{"compound": "monoclinic (P21/c) HfO2 with La on 6.25% of the cation sites and compensating vacancies on 1.56% of the O sites", "system": "clamped to the polar phase's (111) plane at +2% biaxial strain, in its own lowest orientation, one quasi-random Hf30La2O63 cell", "method": "r²SCAN", "remark": "not checked against measurements", "energy relative to the polar orthorhombic Pca2_1 film [meV per formula unit]": -6.9}